{"formula": "Mo self-diffusion along the Σ7 (321)[-111] symmetric tilt grain boundary in bcc Mo", "xc": "RPBE", "remark": "the same calculation in r2SCAN missed its lab check", "vacancy formation energy of Mo [eV]": 1.52, "energy of formation of a Mo self-interstitial [eV]": 1.60}